DFT results

* Li2Be8C3N2 (space group #166), neutral N vacancy (VN): DFT-r2SCAN (remark: unsure) total magnetic moment change ΔM upon vacancy formation 0.00 μB
* intermetallic Sc8Ag4Ga3Sn (space group #221), neutral Ga vacancy (VGa): DFT-r2SCAN total magnetic moment change ΔM upon vacancy formation 0.00 μB
* CoZrO4 (cobalt zirconium oxide) (space group #13), neutral O vacancy (VO): DFT-r2SCAN total magnetic moment change ΔM upon vacancy formation 2 μB
* Mo9Se11 (molybdenum selenide) (space group #176), neutral Se vacancy (VSe): DFT-r2SCAN total magnetic moment change ΔM upon vacancy formation 0.00 μB
* Rb2CdZnH2Te2 (space group #11), neutral Zn vacancy (VZn): r²SCAN+rVV10 total magnetic moment change ΔM upon vacancy formation 0.00 μB
* KBa4Sr3Bi3Te3 (space group R3), neutral Te vacancy: r²SCAN+rVV10 total magnetic moment change ΔM upon vacancy formation 0.00 μB
* Li6BiTaO8 (space group P2), neutral O vacancy: DFT-HSE06 total magnetic moment change ΔM upon vacancy formation 0.00 μB
* Zn24S23 (zinc sulfide) (space group #6), neutral Zn vacancy (VZn): DFT-r2SCAN total magnetic moment change ΔM upon vacancy formation 0.00 μB